{"formula": "Al(CH3)3* → Al(CH3)2* + CH3* step on acac-precovered Rh(111) (1.9 acac nm⁻²)", "case": "1.57 nm² cell, acac: acetylacetonate", "xc": "optB88-vdW//rev-vdW-DF2", "remark": "the same calculation in rev-vdW-DF2 missed its lab check on clean surfaces' barriers; the clean surface's cell may differ in width", "energy of the transition state less that on the clean surface, both relative to the gas [eV]": 0.31}